Computed values

At the HISS level, a substitutional nitrogen impurity (N_O) in low-density (5.53 g cm⁻³) amorphous InGaZnO4 (site-averaged) (remark: a learned potential made the glass; not checked against measurements, and a related check on crystals missed; a single hole may be bound too weakly) shows a (1+/0) donor level below the conduction band of 1.37 eV, a (0/1-) acceptor level below the conduction band of 1.14 eV, a (1+/0) donor level above the valence band of 2.02 eV and a (0/1-) acceptor level above the valence band of 2.26 eV.